r²SCAN run on Ni1 Si2 (Fm-3m), slip on (001) with slip vector [100], interplanar spacing 1.35 Å at the slip plane (remark: not checked against measurements) finished: unstable stacking energy, atoms relaxed only perpendicular to the fault plane = 1725 mJ/m², fractional slip displacement at the energy maximum, relaxed only along the plane normal = 0.38, τ_max (relaxed only along the normal) = 16.80 GPa
r²SCAN run on CoSi2 (Fm-3m), slip by [100] on (001), between atomic planes 1.36 Å apart, under 2% compressive biaxial strain in the plane (remark: not checked against measurements) finished: unstable stacking energy, atoms relaxed only perpendicular to the fault plane = 2231 mJ/m², fractional slip displacement at the energy maximum, relaxed only along the plane normal = 0.28, τ_max (relaxed only along the normal) = 24.90 GPa
HSE06 on r²SCAN geometries run on Cd1 Te1 (F-43m), shear displacement of 1/6[11-2] across the (111) slip plane, glide set, on the plane adjacent to a pre-existing intrinsic stacking fault, as in twinning (remark: not checked against measurements) finished: γus (normal relaxation only, referenced to perfect crystal) = 497 mJ/m², γ at the end point of the slip curve, zero at the perfect crystal, atoms relaxed only perpendicular to the slip plane = 11.2 mJ/m²
LDA on r²SCAN geometries run on Al1 As1 (F-43m), shear displacement of 1/2[1-10] across the (111) slip plane, on the shuffle plane, slip plane stretched equibiaxially by 2% (remark: not checked against measurements) finished: unstable stacking energy, atoms relaxed only perpendicular to the fault plane = 1129 mJ/m²
LDA on r²SCAN geometries run on As1 B1 (F-43m), shear displacement of 1/2[1-10] across the (111) slip plane, shuffle plane, p-type with a carrier density of 10×10²⁰ cm⁻³ (remark: not checked against measurements) finished: unstable stacking energy, atoms relaxed only perpendicular to the fault plane = 2983 mJ/m²
LDA on r²SCAN geometries run on Ga1 Ru1 (Pm-3m), shear displacement of 1/2[1-11] across the (110) slip plane (remark: not checked against measurements) finished: unstable stacking energy, atoms relaxed only perpendicular to the fault plane = 858 mJ/m², GSFE at full slip (normal relaxation only) = 677 mJ/m²
LDA on r²SCAN geometries run on Cd1 Se1 (P6_3mc), shear displacement of 1/3[-1-123] across the (11-22) slip plane, interplanar spacing 1.39 Å at the slip plane (remark: not checked against measurements) finished: unstable SFE with both in-plane and out-of-plane relaxation = 878 mJ/m²
r²SCAN run on As1 In1 (F-43m), shear displacement of 1/2[1-10] across the (111) slip plane, shuffle set (remark: not checked against measurements) finished: unstable SFE with both in-plane and out-of-plane relaxation = 778 mJ/m², normalised shear displacement at the peak of the γ-line, relaxed laterally and along the normal = 0.5
LDA on r²SCAN geometries run on Al3 Sc1 (Pm-3m), shear displacement of 1/6[11-2] across the (111) slip plane, glide-plane interlayer distance 2.34 Å, biaxially stretched by 2% parallel to the slip plane (remark: not checked against measurements) finished: unstable stacking energy, atoms relaxed only perpendicular to the fault plane = 614 mJ/m², GSFE at full slip (normal relaxation only) = 574 mJ/m²
r²SCAN run on Pd (Fm-3m), shear displacement of 1/6[11-2] across the (111) slip plane, slip on the plane next to an existing intrinsic fault, twin nucleation (remark: not checked against measurements) finished: γus (normal relaxation only, referenced to perfect crystal) = 294 mJ/m², fractional slip displacement at the energy maximum, relaxed only along the plane normal = 0.5, τ_max (relaxed only along the normal) = 2.75 GPa, γ at the end point of the slip curve, zero at the perfect crystal, atoms relaxed only perpendicular to the slip plane = 157 mJ/m²
PBEsol on r²SCAN geometries run on S1 Zn1 (F-43m), shear displacement of 1/2[1-10] across the (111) slip plane, shuffle plane, n-type with a carrier density of 2×10²⁰ cm⁻³ (remark: not checked against measurements) finished: unstable SFE with both in-plane and out-of-plane relaxation = 798 mJ/m²
RPBE on r²SCAN geometries run on Cu3 Pt1 (Pm-3m), shear displacement of 1/2[110] across the (001) slip plane, interplanar spacing 1.84 Å at the slip plane (remark: not checked against measurements) finished: unstable stacking energy, atoms relaxed only perpendicular to the fault plane = 731 mJ/m², GSFE at full slip (normal relaxation only) = -16.0 mJ/m²
PBEsol on r²SCAN geometries run on Sc (P6_3/mmc), shear displacement of 1/3[2-1-10] across the (0001) slip plane (remark: not checked against measurements) finished: unstable SFE with both in-plane and out-of-plane relaxation = 240 mJ/m²
LDA on r²SCAN geometries run on O2 Sn1 (P4_2/mnm), slip on (010) with slip vector [001], interplanar spacing 0.92 Å at the slip plane (remark: not checked against measurements) finished: unstable SFE with both in-plane and out-of-plane relaxation = 2529 mJ/m²
HSE06 on r²SCAN geometries run on In1 P1 (P6_3mc), shear displacement of 1/3[-1-123] across the (11-22) slip plane, interplanar spacing 1.33 Å at the slip plane (remark: not checked against measurements) finished: unstable SFE with both in-plane and out-of-plane relaxation = 1510 mJ/m²
HSE06 on r²SCAN geometries run on Se1 Zn1 (F-43m), shear displacement of 1/6[11-2] across the (111) slip plane, slip between the narrowly spaced planes (glide set), biaxial in-plane strain of −2% (remark: not checked against measurements) finished: unstable stacking energy, atoms relaxed only perpendicular to the fault plane = 772 mJ/m², GSFE at full slip (normal relaxation only) = 7.8 mJ/m²
PBEsol on r²SCAN geometries run on CdS (P63mc), slip by 1/3[1-100] on (0001), in the glide set, under 3% tensile strain along the plane's normal, counting the work against that constant stress (remark: not checked against measurements) finished: unstable stacking energy, atoms relaxed only perpendicular to the fault plane = 553 mJ/m², GSFE at full slip (normal relaxation only) = 9.6 mJ/m²
HSE06 on r²SCAN geometries run on O1 Zn1 (P6_3mc), shear displacement of 1/3[1-100] across the (0001) slip plane, glide set, p = 2×10²⁰ cm⁻³ (remark: not checked against measurements) finished: unstable stacking energy, atoms relaxed only perpendicular to the fault plane = 1006 mJ/m², GSFE at full slip (normal relaxation only) = 80.8 mJ/m²
r²SCAN run on AlP (F-43m), slip by 1/2[1-10] on (111), in the shuffle set (remark: not checked against measurements) finished: unstable SFE with both in-plane and out-of-plane relaxation = 1277 mJ/m², normalised shear displacement at the peak of the γ-line, relaxed laterally and along the normal = 0.5
PBEsol on r²SCAN geometries run on Pt (Fm-3m), slip by 1/6[11-2] on (111), under 3% compressive strain along the plane's normal, counting the work against that constant stress (remark: not checked against measurements) finished: unstable stacking energy, atoms relaxed only perpendicular to the fault plane = 449 mJ/m², GSFE at full slip (normal relaxation only) = 408 mJ/m²
LDA on r²SCAN geometries run on Ga1 P1 (P6_3mc), shear displacement of 1/3[-12-10] across the (10-10) slip plane, interplanar spacing 2.22 Å at the slip plane (remark: not checked against measurements) finished: unstable stacking energy, atoms relaxed only perpendicular to the fault plane = 1433 mJ/m²
LDA on r²SCAN geometries run on RhAl (Pm-3m), slip by 1/2[11-1] on (112) (remark: not checked against measurements; the energy rises all the way to the end) finished: unstable stacking energy, atoms relaxed only perpendicular to the fault plane = 1570 mJ/m²
LDA on r²SCAN geometries run on Os (P6_3/mmc), shear displacement of 1/3[1-100] across the (0001) slip plane, 3% tensile strain normal to the plane, including the work done against the constant normal stress (remark: not checked against measurements) finished: unstable stacking energy, atoms relaxed only perpendicular to the fault plane = 1068 mJ/m², GSFE at full slip (normal relaxation only) = 617 mJ/m²
r²SCAN run on Ir1 Si1 (Pnma), slip on (101) with slip vector [010], interplanar spacing at the slip plane 1.69 Å, lattice parameters b < a < c (remark: not checked against measurements) finished: unstable stacking energy, atoms relaxed only perpendicular to the fault plane = 1486 mJ/m², fractional slip displacement at the energy maximum, relaxed only along the plane normal = 0.5, τ_max (relaxed only along the normal) = 15.05 GPa